Computed values

- barium zirconium lead oxide Ba<sub>2</sub>ZrPbO<sub>6</sub> in No. 123, at the lattice parameters of Ba<sub>2</sub>TiPbO<sub>6</sub>: PBE electron effective mass 0.22 m_e
- GaAl2N3 in P3m1, +1.5% biaxial strain in the (10-10) plane: LDA electron effective mass 0.25 m_e
- sodium platinum carbide Na<sub>2</sub>PtC<sub>2</sub> in No. 164: PW91 electron effective mass 0.15 m_e
- gallium aluminum sulfide GaAl<sub>3</sub>S<sub>6</sub> in No. 8: mBJ electron effective mass 0.56 m_e
- Ge<sub>2</sub>O<sub>8</sub>SiSn in No. 2: r²SCAN electron effective mass 0.28 m_e
- tungsten molybdenum selenide W<sub>3</sub>MoSe<sub>8</sub> in No. 25: GFN1-xTB (tight binding) electron effective mass 0.68 m_e
- CaO<sub>6</sub>PbTiZr in No. 6: SCAN (remark: doubtful) electron effective mass 1.08 m_e
- orthorhombic caustic soda, ε_[100] = -1%, uniaxial: PBE electron effective mass 0.50 m_e
- Cs2Pb2ClBr5 in Fmm2, -0.8% biaxial strain in the (010) plane: PBEsol electron effective mass 0.22 m_e
- matlockite ClFPb: r2SCAN+rVV10 electron effective mass 0.42 m_e
- CsKSnCl6 in F-43m, -2.4% uniaxial strain along [001], other dimensions held: WC electron effective mass 0.58 m_e
- bismuth aluminum oxide Bi<sub>2</sub>Al<sub>4</sub>O<sub>9</sub> in No. 55, +1% (001) biaxial strain: PBEsol electron effective mass 0.57 m_e